With DFT-r2SCAN, we obtain for LaNi₂Al₂ (space group I4/mmm) a magnetic moment of 0.0 μB per atom.

Calculations on BaAlBO₄ (space group R3) with DFT-PBEsol yield a magnetic moment of 0.0 μB per atom.

With r2SCAN+rVV10, we obtain for Fe₂S (space group Cmcm) a magnetic moment of 1.9 μB per atom.

Calculations on V₄Cr₃Sn (space group Im-3m) with DFT-PBE yield a magnetic moment of 0.0 μB per atom.

With r2SCAN+rVV10, we obtain for MnClF (space group Pmmn) a magnetic moment of 0.0 μB per atom.

Calculations on LiAuF₂ (space group R-3m) with DFT-r2SCAN yield a magnetic moment of 0.0 μB per atom.

With r2SCAN+rVV10, we obtain for TlCuTiTe3 (space group P21/m) a magnetic moment of 0.0 μB per atom.

Calculations on O3-NaScO₂ with PBE0 yield a magnetic moment of 0.0 μB per atom.

With r2SCAN+rVV10, we obtain for NdThGeP (space group I-4m2) (remark: 4f moments left out) a magnetic moment of 0.0 μB per atom.

With DFT-r2SCAN, we obtain for Na₂BaF₄ (space group Pnma) a magnetic moment of 0.0 μB per atom.

With DFT-r2SCAN, we obtain for lithium indium sulfide (space group Pna2₁) a magnetic moment of 0.0 μB per atom.

With DFT-r2SCAN, we obtain for ordered Hf₀.₅Ti₀.₅Ni (space group Amm2) a magnetic moment of 0.0 μB per atom.